Computed values

1. extra carbon atom in an interstitial position near the SiO2/SiC(11-20) boundary (4H polytype), interface 1, 2.2 Å inside the a-SiO2, the +2 charge state binding to 1 O and 1 Si, the -2 state to 1 O and 2 Si: HSE06 (remark: one site in one model; one charge is only metastable; includes a wider rearrangement of the stack; the defect moves or rebonds away from this site; this method missed its lab check) thermodynamic charge-state transition energy (+2/+1) measured from the valence band top of 4H-SiC -0.26 eV, EC − E(+2/+1) for 4H-SiC 3.39 eV, trap energy ET − EV for the +2/+1 transition, with respect to the a-SiO2 valence band 2.10 eV, (+2/+1) charge transition level below the CBM of amorphous SiO2 5.37 eV